Simulation summary

DFT-r2SCAN predicts that TiBeB (Imma) has a formation energy of -0.65 eV/atom.

r2SCAN+D4 gives trigonal Cu$_{2}$Li$_{4}$Te$_{3}$ (P$\bar{3}$m1) a density of 4.81 g/cm³.

Boltzmann equation in PET-MAD, on a structure that the potential relaxed and DFT didn't predicts that cubic BiPdSc (F$\bar{4}$3m) (temperature: 300, grain: 50) has a share of the lattice thermal conductivity that is tunnelling between modes at 300 K by the Boltzmann equation in a learned potential of 0.74 %, a share of the heat-carrying phonons' scattering that is by four-phonon collisions at 300 K by the Boltzmann equation in a learned potential of 7.8 %, a free path beyond which half of the heat is carried at 300 K by the Boltzmann equation in a learned potential of 79.1 nm, a lattice thermal conductivity along a at 300 K by the Boltzmann equation in a learned potential of 9.25 W/(m K), a lattice thermal conductivity along b at 300 K by the Boltzmann equation in a learned potential of 9.25 W/(m K) and a lattice thermal conductivity along c at 300 K by the Boltzmann equation in a learned potential of 9.25 W/(m K).

DFT-r2SCAN predicts that orthorhombic Al$_{4}$Fe$_{16}$Ti$_{5}$Si$_{3}$ (Immm) (remark: the magnetic order is undecided) has a net magnetic moment of 0.00 μB/atom.

DFT-r2SCAN predicts that cubic RhZr$_{4}$H$_{12}$ (Im$\bar{3}$m) has a largest atomic moment of 0.28 μB, a magnetisation of 0.00 T, a size of the spin polarisation at Fermi level of 0.00 % and a lead of parallel spins over the best other order of -21.1 meV per magnetic atom.

a learned potential, on a structure that the potential relaxed and DFT didn't predicts that triclinic Ga$_{2}$ZnHg$_{3}$S$_{2}$Cl$_{6}$ (P1) has a volume by a learned potential, on a structure that it relaxed and DFT didn't of 25.62 Å³ per atom, a formation energy by a learned potential, on a structure that it relaxed and DFT didn't of -0.960 eV per atom and an energy above rivals by a learned potential, on a structure that it relaxed and DFT didn't of 29 meV per atom.

optB86b-vdW predicts that rhombohedral NH$_{4}$PbF$_{3}$ (R3c) has a volume of 11.6 Å³/atom.

DFT-PBEsol gives rhombohedral RuLa$_{3}$NaO$_{6}$ (R$\bar{3}$c) a density of 7.22 g/cm³ and an energy above competing phases of 67 meV/atom.

Boltzmann transport at a constant relaxation time (r2SCAN's bands fitted to HSE06's, with spin-orbit coupling) predicts that Ag2GeTe3 (Cc) has a peak power factor with electrons at 300 K for 10 fs of 0.9 μW/(cm K²), a peak power factor with electrons at 300 K for 10 fs along the best axis of 1.1 μW/(cm K²), a peak power factor with holes at 300 K for 10 fs of 5.1 μW/(cm K²), a peak power factor with holes at 300 K for 10 fs along the best axis of 7.7 μW/(cm K²), a conductivity mass with 10²⁰ electrons per cm³ at 300 K of 0.37 mₑ and a Seebeck coefficient with 10²⁰ electrons per cm³ at 300 K from the bands alone of -70 μV/K.

DFT-r2SCAN gives tetragonal MgLa$_{2}$O$_{4}$ (P4$_{2}$/ncm) an electronic permittivity of 4.45, a lowest optical vibration at Γ of 76 cm⁻¹, a highest vibration at Γ, with the longitudinal shift of 697 cm⁻¹ and a mean frequency of the polar vibrations of 189 cm⁻¹.

r2SCAN+DMFT at 600 K with a fixed double counting, paramagnetic, with an assumed rate for phonons predicts that tetragonal Mn$_{3}$AsN (P$\bar{4}$m2) (double counting: fixed, bands: r2scan, kelvin: 600) has a resistivity at 600 K by DMFT of 198 μΩ cm and a paramagnet's Seebeck coefficient at 600 K by DMFT of -8 μV/K.

r2SCAN+U predicts that monoclinic Ta$_{7}$Cu$_{6}$LuO$_{22}$ (C2) has a shear modulus of 49 GPa and a Young's modulus of 137 GPa.

DFT-r2SCAN predicts that tetragonal Cu$_{5}$Te$_{4}$ (P4mm) has a shear modulus of 19 GPa and a Young's modulus of 51 GPa.

DFT-r2SCAN gives ScTiH6 (R-3m) a formation energy of -0.30 eV/atom.

strained cells' levels (r2SCAN, without spin-orbit coupling) gives monoclinic ScCdCuTl$_{2}$Te$_{4}$ (Cm) a holes' deformation potential of 1.5 eV.

phonons alone in r2SCAN, at 300 K gives orthorhombic AlYLiB$_{6}$ (Pmma) (spin-orbit: if heavy) a phonon-limited resistivity at 300 K of 10.75 μΩ cm and a mean free path of electrons at 300 K in r2SCAN, with any correction for spin-orbit coupling of 22.1 nm.

DFT-r2SCAN gives tetragonal TaZrSiBO$_{8}$ (I$\bar{4}$m2) an electronic permittivity by r2SCAN of 4.40.

r2SCAN+rVV10 predicts that triclinic TaTi$_{5}$Hf$_{5}$CoCa$_{4}$O$_{28}$ (P1) has a volume of 11.4 Å³/atom.

DFT-r2SCAN predicts that CdZnMo2N4 (P-3m1) has a calculated band gap of 0.00 eV.

DFT-r2SCAN gives ZnGaSiAs3 (Cm) a calculated least direct gap of 0.70 eV.

DFT-r2SCAN gives ZnSc5N6 (R3m) (element: Sc) a mean screening shift of Sc 2p3/2 of 1.48 eV.

r2SCAN+U predicts that trigonal V$_{6}$PtBa$_{10}$O$_{24}$ (P$\bar{3}$) has a density of 5.01 g/cm³ and an energy above competing phases of 25 meV/atom.

DFT-r2SCAN predicts that trigonal Ga$_{3}$Ir$_{3}$NbTa$_{2}$Li$_{3}$ (P3m1) has a density of 12.18 g/cm³, an energy above competing phases of 0 meV/atom and a cohesive energy of 5.41 eV/atom.

DFT-HSE06 gives orthorhombic CdO2Sr (Pnma, #62) a complexity factor of the electrons in HSE06 of 1, an electron mass in HSE06, in the lightest direction of 0.30 mₑ, an electron mass in HSE06, in the heaviest direction of 0.33 mₑ, a least vertical distance from the electrons' band to the next, near its edge, in HSE06 of 1.49 eV, an assured complexity factor of the electrons in HSE06 of 1 and an assured density-of-states mass of the electrons in HSE06 of 0.31 mₑ.

DFT-r2SCAN predicts that Mn6Sc2S9 (P-31m) has a volume of 18.5 Å³/atom.

r2SCAN+U with independent particles and r2SCAN+U's gap predicts that SrLaNbVO6 (Pc) has a spread of the onset of absorption between polarisations of 0.04 eV, an electronic permittivity by independent particles of 7.52, an absorption coefficient at 589 nm of 11.91 per μm and a limiting solar efficiency of a film 30 nm thick of 12.0 %.

DFT-r2SCAN predicts that hexagonal NbTi$_{2}$CN$_{2}$ (P6$_{3}$mc) has a volume of 10.1 Å³/atom.

DFT-r2SCAN predicts that π-SnSe (P213) (temperature: 300) has a lattice thermal conductivity in its best direction at 300 K by the Boltzmann equation in r2SCAN of 0.57 W/(m K), a mean lattice thermal conductivity with one isotope of each element at 300 K by the Boltzmann equation in r2SCAN of 0.57 W/(m K), a share of the heat-carrying phonons' scattering that is by four-phonon collisions at 300 K by the Boltzmann equation in r2SCAN of 7.9 %, a free path beyond which half of the heat is carried at 300 K by the Boltzmann equation in r2SCAN of 29.8 nm, a lattice thermal conductivity along a at 300 K by the Boltzmann equation in r2SCAN of 0.57 W/(m K) and a lattice thermal conductivity along b at 300 K by the Boltzmann equation in r2SCAN of 0.57 W/(m K). Experiment gives SnSe (orthorhombic distorted rock salt, Pnma) a thermal conductivity of 0.02 W/(cm K) (300 K).

AMSET without the carriers' screening of phonons (r2SCAN's bands fitted to HSE06's, with spin-orbit coupling) predicts that CuSeCl5 (C2) (temperature: 300, bands: hse06, carriers: electrons, doping: 19) has a Seebeck coefficient with 10¹⁹ electrons per cm³ at 300 K by AMSET of -425 μV/K, a peak power factor with electrons at 300 K by AMSET of 9.0 μW/(cm K²), a peak power factor with electrons at 300 K by AMSET along the best axis of 26.8 μW/(cm K²), a ratio of the best axis's peak power factor with electrons at 300 K by AMSET to the worst axis's at that doping of 390.5 and a peak figure of merit with electrons at 300 K for an assumed lattice of 0.23.

DFT-r2SCAN predicts that LiLuMg18Se16S4 (P3m1) (gap: G0W0, wavelength: 490, thickness: 500) has a calculated Kane energy of the transition across the least direct gap of 0.02 eV.

DFT-r2SCAN gives Pt2Ga3Ge (Pnma) a density of 10.55 g/cm³, an energy above competing phases of 3 meV/atom, a cohesive energy of 4.50 eV/atom and a states at Fermi level of 0.37 per eV per atom.

DFT-r2SCAN predicts that tetragonal GaZn (I4$_{1}$md) has a bulk modulus of 72 GPa.